Computed values

Sr7Ru3O13 (Pbam)
functional: r2SCAN+DMFT at 600 K with no U on the anions
DMFT optical conductivity integrated up to 0.5 eV, normalized to the band-structure value: 74 %
DMFT luminous transmittance of a 10 nm thick film: 77 %
α_sol (flat metal surface, DMFT): 73 %
optical absorption coefficient α at λ = 633 nm (DMFT): 6.1 per μm
DMFT reflectance at 633 nm: 14 %
calculated paramagnetic-state gap in the dynamical mean-field theory calculation of optical properties: 0.0 eV

ScTi2N3 (C2/m)
functional: r2SCAN+DMFT at 600 K with no U on the anions
DMFT optical conductivity integrated up to 0.5 eV, normalized to the band-structure value: 97 %
DMFT luminous transmittance of a 10 nm thick film: 79 %
α_sol (flat metal surface, DMFT): 37 %
optical absorption coefficient α at λ = 633 nm (DMFT): 38.8 per μm
DMFT reflectance at 633 nm: 64 %
calculated paramagnetic-state gap in the dynamical mean-field theory calculation of optical properties: 0.0 eV